When an O atom (bonded to 2 In and 1 Ga; 2.79 Å from the defect) at an O vacancy with one H 2.6 Å away (charge -1; as H on metal; the missing O was bonded to 3 In; the metals nearest to the vacant site are In at 1.5 Å, In at 2.0 Å, In at 2.3 Å, Ga at 3.1 Å and Zn at 3.2 Å) in amorphous phase of In-Ga-Zn-O with 2:3:1 cation stoichiometry is calculated with r2SCAN (remark: such values missed their lab check; a learned potential made the glass; metals trap two of the electrons, and in HSE06 such forms are almost never as stable as charge +1), the ¹⁷O quadrupolar coupling constant C_Q is 4.40 MHz and the η (EFG) is 0.77.
We ran r2SCAN on an O atom (bonded to 2 Ga and 1 Zn; 3.64 Å from the defect) at interstitial H (charge +1; as a hydroxyl; nearest metals Ga at 2.5 Å, Zn at 2.6 Å, Ga at 3.2 Å, Zn at 3.3 Å and Ga at 3.3 Å) in amorphous Ga-Zn oxide (Ga:Zn = 2:1) (remark: such values missed their lab check; a learned potential made the glass; includes a lasting rearrangement of the glass) and found that its ¹⁷O quadrupolar coupling constant C_Q is 4.26 MHz and its η (EFG) is 0.51.
When an O atom (neighbours Zn at 1.91 Å (which has 4 O), In at 2.09 Å (5 O), In at 2.21 Å (5 O), In at 2.46 Å (5 O); 2.91 Å from the defect) at an O vacancy holding one H (charge +1; as H on metal; the missing O was bonded to 3 In and 2 Zn; nearest metals Zn at 1.9 Å, In at 2.1 Å, In at 2.5 Å, In at 2.7 Å and Zn at 2.7 Å) in indium zinc oxide (amorphous, 1 In per 2 Zn) is calculated with r2SCAN (remark: such values missed their lab check; a learned potential made the glass), the ¹⁷O quadrupolar coupling constant C_Q is -3.86 MHz and the η (EFG) is 0.86.
When an O atom (bonded to 3 Ga; 3.15 Å from the defect) at interstitial H (charge +1; as a hydroxyl; nearest metals Ga at 2.4 Å, In at 2.6 Å, Ga at 2.7 Å, Ga at 2.9 Å and Ga at 3.0 Å) in amorphous In-Ga oxide (In:Ga = 1:5) is calculated with HSE06 on r2SCAN geometries (remark: such values missed their lab check; a learned potential made the glass), the ¹⁷O quadrupolar coupling constant C_Q is 7.02 MHz.
We ran r2SCAN on an O atom (bonded to 3 Ga; 2.46 Å from the defect) at an O vacancy holding two H (charge 0; as two H on metals; the missing O was bonded to 3 Ga; nearest metals Ga at 1.7 Å, Ga at 1.9 Å, Ga at 2.3 Å, Ga at 3.3 Å and Ga at 3.4 Å) in gallium zinc oxide (amorphous, 5 Ga per 1 Zn) (remark: such values missed their lab check; a learned potential made the glass) and found that its ¹⁷O quadrupolar coupling constant C_Q is 3.50 MHz and its η (EFG) is 0.52.
When an O atom (bonded to 1 In and 2 Ga; 2.69 Å from the defect) at interstitial H (charge +1; as a hydroxyl; nearest metals Ga at 2.4 Å, In at 2.8 Å, Ga at 2.8 Å, Ga at 3.0 Å and In at 3.1 Å) in amorphous phase of In-Ga-Zn-O with 1:4:1 cation stoichiometry is calculated with LAK on r2SCAN geometries (remark: such values missed their lab check; a learned potential made the glass), the ¹⁷O quadrupolar coupling constant C_Q is -4.26 MHz.
We ran HSE06 on r2SCAN geometries on an O atom (bonded to 3 In and 1 Zn; 3.09 Å from the defect) at an O vacancy (charge +2; the missing O was bonded to 3 In; nearest metals In at 2.4 Å, In at 2.5 Å, Zn at 2.8 Å, In at 3.2 Å and In at 3.4 Å) in indium zinc oxide (amorphous, 2 In per 1 Zn) (remark: such values missed their lab check; a learned potential made the glass) and found that its ¹⁷O quadrupolar coupling constant C_Q is -3.23 MHz.
We ran r2SCAN on an O atom (bonded to 2 In and 2 Zn at 1.94 to 2.20 Å) in indium zinc oxide (amorphous, 5 In per 1 Zn) (defect-free, quenched sample 5) (remark: such values missed their lab check; a learned potential made the glass; the sign means little, as η is near 1) and found that its ¹⁷O quadrupolar coupling constant C_Q is 1.23 MHz and its η (EFG) is 0.94.